First-principles data

Calculations on the gas-phase dissociative ionization e⁻ + La(OH)(OiPr)2 → La(OH)(OiPr)⁺ + OiPr + 2 e⁻ with r2SCAN-D4//ωB97X-D3(BJ) (remark: not checked against measurements) yield a thermochemical threshold at 0 K of 9.26 eV.
Calculations on the recoil ejection of MoBr from the surface of clean Mo(110) surface after addition of 1.2 Br/nm² (MoBr incl. shared ligands, outward surface-normal recoil of 9.467 eV (one trajectory), 10 Mo-Mo and 2 Br-Mo surface bonds, Mo 2.09 Å below the top atom, 0.84 nm² cell, 0 K) with r2SCAN molecular dynamics yield a magnetisation integrated within the MoBr group's atomic spheres at t = 16.59 fs of 0.00 μB, a magnetisation integrated within the MoBr group's atomic spheres at t = 34.85 fs of 1.25 μB, a magnetisation integrated within the MoBr group's atomic spheres at t = 54.97 fs of 2.49 μB, a magnetisation integrated within the MoBr group's atomic spheres at t = 77.32 fs of 3.22 μB, a magnetisation integrated within the MoBr group's atomic spheres at t = 101.84 fs of 3.47 μB and a magnetisation integrated within the MoBr group's atomic spheres at t = 132.19 fs of 3.69 μB.
Calculations on one H2O molecule in amorphous phase of GeS₂ (site of lowest insertion energy in one supercell, nearest atom of the unperturbed glass 2.49 Å from its center, tightest contact O–Ge 1.94 Å, thermal motion neglected) with r2SCAN+rVV10 (remark: a learned potential made the glass) yield a guest harm. vib. freq. (7th highest, glass fixed) of 410 cm-1, a guest harm. vib. freq. (8th highest, glass fixed) of 260 cm-1 and a guest harm. vib. freq. (9th highest, glass fixed) of 150 cm-1.
Calculations on solid Mn(hfac)2(C3H6O)2 (C3H6O has SMILES CC(C)=O) (molecular crystal, space group Cc, an ordered model of a disordered crystal) with r2SCAN+rVV10//rev-vdW-DF2 (remark: the same calculation in rev-vdW-DF2 missed its lab check on differences between like compounds; melting and decomposition are ignored; a very soft mode may overstate the entropy and pressure) yield a log10 VP (Pa, 25 °C) of -8.4, a log10 VP (Pa, 75 °C) of -4.0, a log10 VP (Pa, 125 °C) of -0.8, a log10 VP (Pa, 175 °C) of 1.7 and a T_subl at p_sat = 1 Torr of 459 K.
With DFT-r2SCAN, we obtain for an O atom (of a hydroxyl; neighbours Ga at 1.89 Å (which has 4 O), Ga at 1.91 Å (5 O); H at 0.972 Å; 0.97 Å from the defect) at interstitial H (charge -1; as a hydroxyl; nearest metals Ga at 2.5 Å, Ga at 2.6 Å, Ga at 2.8 Å, Ga at 3.0 Å and Ga at 3.2 Å) in amorphous ternary oxide containing indium and gallium in a mole ratio of 1 to 5 (remark: such values missed their lab check; a learned potential made the glass; metals trap two of the electrons, and in HSE06 such forms are almost never as stable as charge +1; includes a lasting rearrangement of the glass) a ¹⁷O quadrupolar coupling constant C_Q of 7.04 MHz and a η (EFG) of 0.81.
With DFT-HSE06, we obtain for a complex of O at the N position and Li at the Al position in wurtzite AlN (#186) (charge +1, spin 1, about Cs symmetry, nucleus: N with 3 Al at 1.89 to 1.92 Å and 1 Li at 2.17 Å, with the most spin, mean of 2 alike) a spin-up minus spin-down p occupation in the atom's PAW sphere of 0.486 electrons.
With DFT-r2SCAN, we obtain for a Ga atom (bonded to 5 O; 3.87 Å from the defect) at an O vacancy holding one H (charge -1; as H on metal; the missing O was bonded to 2 Ga and 1 Zn; nearest metals Ga at 1.6 Å, Zn at 1.8 Å, Ga at 3.1 Å, Zn at 3.4 Å and Ga at 3.5 Å) in amorphous ternary oxide containing gallium and zinc in a mole ratio of 2 to 1 (remark: not checked against measurements; a learned potential made the glass; metals trap two of the electrons; without the cell's charged background, about 0.2 eV higher per unit of positive charge; with the core hole its sign may differ) an initial-state Ga 1s core-level binding energy shift relative to the Ga average in the defect-free film of -0.32 eV and a change in the atom's initial-state Ga 1s binding energy on introducing the defect of -0.04 eV.
Calculations on the dissociation of adsorbed cyclo[CH(SiH)CHCHCHCH] into adsorbed Cp and SiH on the Si-terminated HfSi(210) surface (lattice parameters b < c < a) with rev-vdW-DF2 (remark: not checked against measurements) yield a reaction energy relative to isolated adsorbed species, without coadsorbate interactions of -0.45 eV.
With CCSD(T)//ωB97X-D3(BJ), we obtain for gaseous MoCl6 (name: molybdenum hexachloride) (remark: not checked against measurements) a vertical IE of 10.95 eV.
With RPBE on r2SCAN geometries, we obtain for vacancy-mediated migration of Li in Os (#194) (substitutional on the Os site, paired with V_Os) (remark: the same calculation in r2SCAN missed its lab check on differences between solutes) an activation energy for diffusion including vacancy formation, thermal equilibrium vacancies of 5.50 eV and an E_a for diffusion at constant c_v of 2.43 eV.
With r2SCAN+rVV10, we obtain for the reaction 1/2 S2(g) → S(surface) on S-covered Al(100) at a coverage of 6.3 S atoms/nm², starting from the clean surface (periodic surface cell, 1.27 nm² in area) (remark: this method missed its lab check; a rebuilt layer, which a real surface needn't reach) a mean differential reaction energy over the range from zero to this coverage of -2.70 eV and a mean differential reaction energy over the coverage step from 3.1 per nm² to this coverage of -2.70 eV.
With CCSD(T)//ωB97X-D3(BJ), we obtain for the vapor-phase abstraction reaction of Nb(CH₃)₃Cl₂ with hydrogen atoms producing Nb(CH₂)(CH₃)₂Cl₂ and H₂ (remark: the same calculation in ωB97M-V missed its lab check on activation energies; its basis overbinds saddles with such heavy atoms, so the barrier is probably too low) an enthalpic barrier at 298 K from infinitely separated reactants along the doublet reaction path of 25.7 kJ/mol.